{"formula": "ordered Sn₀.₁₂₅Ge₀.₂₅Si₀.₆₂₅", "sg": "Amm2", "xc": "DFT-PBEsol", "volume [Å³ per atom]": 22}
{"formula": "Mg2SnSiN4", "sg": "I-4", "case": "neutral Mg vacancy (site 1 of 2), 32-atom cell, from the pure elements", "xc": "MACE-MPA-0 (machine-learned potential)", "ΔEf [eV]": 5.2}
{"formula": "Sc₂Ge₂SeS₄", "sg": "P3m1", "xc": "rev-vdW-DF2", "formation enthalpy [eV per atom]": -1.2}
{"formula": "Ge₄SSeTe₂", "sg": "P2₁/m", "case": "2D form, number of layers: 2", "xc": "rev-vdW-DF2", "ionisation energy [eV]": 4.6}
{"formula": "YSc₂InN₄", "sg": "P4mm", "case": "Hf on the Sc site (Hf_Sc) (site 1 of 2), sublattice concentration 1/8", "xc": "RPBE", "calculated energy gap between occupied and unoccupied states [eV]": 0.000}
{"formula": "Ru₃Pt", "sg": "Imm2", "xc": "DFT-PBEsol", "density of electronic states g(E) within roughly 0.2 eV on either side of the Fermi level [states/eV per atom]": 1.060, "Fermi velocity averaged over the Fermi surface [10⁵ m/s]": 3.959}
{"formula": "(001) CoNi₄ surface", "sg": "C2/m", "case": "5.2 Å slab", "xc": "DFT-PBEsol", "magnetization M [Bohr magnetons per atom]": 0.9}
{"formula": "BeZnSTe", "sg": "R3m", "case": "(11-20) surface, 3.9 Å film", "xc": "HSE06@PBE", "ionisation energy [eV]": 6.6}
{"formula": "(11-20) wurtzite cadmium oxide surface", "case": "7.3 Å slab", "xc": "HSEsol", "ionisation energy [eV]": 6.9}
{"formula": "Sb₂SSeTe", "sg": "R3m", "case": "2D form, layer number N = 1", "xc": "PBE+D3(BJ)", "cleaving energy [J m-2]": 0.4}
{"formula": "Mg4SnSi3N8", "sg": "C2", "case": "Ga substituting for Si (site 2 of 2), 1 in 6", "xc": "DFT-PBE", "calculated largest energy gap near the Fermi level [eV]": 2.492, "calculated energy gap between occupied and unoccupied states [eV]": 0.000}
{"formula": "La₂YLuO₆", "sg": "Pm", "case": "N on the O site (N_O) (next to 2 La, 2 Lu and 1 Y), sublattice concentration 1/24", "xc": "DFT-HSE06", "calculated energy gap between occupied and unoccupied states [eV]": 2.317, "net spin magnetic moment per cell [μ_B]": 1, "maximum local spin moment [μ_B]": 0.749}
{"formula": "(10-10) Cu₂Al₃ surface", "sg": "P-3m1", "case": "10.8 Å slab", "xc": "PBEsol+D3(BJ)", "work function [eV]": 4.5}
{"formula": "BiSb₃Te₆", "sg": "P1", "case": "I on the Te site (I_Te) (site 3 of 6), sublattice concentration 1/18", "xc": "PBE+D3(BJ)", "energy of substitution [eV]": -0.1}
{"formula": "Ti₂N₂ClBr", "sg": "Pmm2", "case": "2D form, number of layers: 3", "xc": "MACE-MPA-0+D3(BJ) (machine-learned potential)", "cleaving energy [J m-2]": 0.3}
{"formula": "(100) B₃Al₂As₅ surface", "sg": "C2", "case": "8.2 Å slab", "xc": "DFT-PBE", "surface formation energy [J m-2]": 1.3}
{"formula": "NbWAlC", "sg": "P-6m2", "case": "N on the C site (N_C), sublattice concentration 1/8", "xc": "DFT-PBE", "lattice parameter along the a axis [angstrom]": 3.060, "c-axis length [angstrom]": 13.76, "doped-site bond distance d_avg, averaged over the 6 nearest neighbours [angstrom]": 2.167, "relative change in volume per atom [%]": -0.318}
{"formula": "Sb (antimony)", "case": "(0001)-cut slab, thickness ≈ 11 Å, As substituted for the outermost Sb", "xc": "DFT-HSE06", "calculated bandgap energy [eV]": 0.0}
{"formula": "Li9Al4", "sg": "P-1", "case": "Ge substituting for Al (site 1 of 2), 1 in 8", "xc": "DFT-PBEsol", "lattice parameter along the a axis [angstrom]": 4.407, "b lattice parameter [angstrom]": 5.307, "c-axis length [angstrom]": 9.515, "doped-site bond distance d_avg, averaged over the 14 nearest neighbours [angstrom]": 2.902, "relative change in volume per atom [%]": -1.676}
{"formula": "ThCoSn", "sg": "P-62m", "case": "Al on the Sn site (Al_Sn), sublattice concentration 1/9", "xc": "DFT-PBEsol", "energy of substitution [eV]": 0.1}
{"formula": "rock-salt SrO", "sg": "Fm-3m", "xc": "HSE06@PBE", "calculated Eg (direct) [eV]": 5.092, "measured": "smallest direct gap 5.79 eV (NaCl structure, 2 K, at X)"}
{"formula": "HfTi2N3", "sg": "P2/m", "case": "neutral Ti vacancy (site 1 of 3), 24-atom cell", "xc": "r²SCAN+SOC", "density of electronic states g(E) within roughly 0.4 eV on either side of the Fermi level [states/eV per atom]": 0.332}
{"formula": "RuNiAl2", "sg": "P4/mmm", "case": "(110) surface, 8.5 Å film", "xc": "PET-OMat-S (machine-learned potential)", "surface formation energy [J m-2]": 1.9}
{"formula": "K4Se3S3", "sg": "P1", "xc": "DFT-PBEsol", "avg. NN distance (Se) [angstrom]": 2.264}